DFT results

- Al2In3GaN6 (Cm): PET-MAD-S 1.6 (machine-learned potential) bulk modulus 170 GPa
- chalcopyrite ZnSiAs₂: PET-OMAD-S+D3(BJ) (machine-learned potential) bulk modulus 79 GPa
- Li₂ZnCdAs₂ (P4̄m2, No. 115): DFT (PBE) bulk modulus 51 GPa
- Cu4I3Br (P-43m): PET-MAD-S 1.6 (machine-learned potential) bulk modulus 47 GPa
- ordered AlP₀.₅Sb₀.₅ (Cm, No. 8): MACE-MPA-0 (machine-learned potential) bulk modulus 70 GPa
- TiZrGeSi3 (C222): PET-OMat-S (machine-learned potential) bulk modulus 120 GPa
- ordered Sc₀.₂₅In₀.₇₅N (Pm3̄m, No. 221): DFT (PBEsol) bulk modulus 185 GPa
- IrRh₂Al₃ (P3̄m1, No. 164): DFT (PBE) bulk modulus 208 GPa
- ordered Sn₀.₅Ge₀.₅ (P6₃mc, No. 186): PET-OMAD-S (machine-learned potential) bulk modulus 48 GPa
- ZrTi₃Ge₄Si₄ (C222, No. 21): PET-OMat-S (machine-learned potential) bulk modulus 119 GPa
- Pd₂Au₃ (C2/m, No. 12): EAM (force field) bulk modulus 175 GPa
- ordered GaAs₀.₇₅P₀.₂₅ (P4̄3m, No. 215): GFN1-xTB (tight binding) bulk modulus 61 GPa